## AlF3* on W(110)
detailed balance with unit sticking on rev-vdW-DF2 results
remark: this method missed its lab check on binding energies
log10 k_des (s⁻¹) at 200 °C: -3.8
log10 k_des (s⁻¹) at 300 °C: -0.3
log10 k_des (s⁻¹) at 400 °C: 2.2

## molybdenum thermal ALD on the Mo(321) surface by alternating MoCl4 and Si2H6 pulses, doses: 10 Pa for 2 s then 100 Pa for 10 s, with 5 s purges
a mean-field microkinetic model on r2SCAN+rVV10//rev-vdW-DF2 (worse than guessing on published processes) results
remark: this model missed its lab check; every site acts as a step edge in the model; some by-products' volatility is assumed; self-limited growth, with solid MoSi2 favoured
net Mo atom uptake per ALD cycle at 100 °C: 6.0 atoms/nm²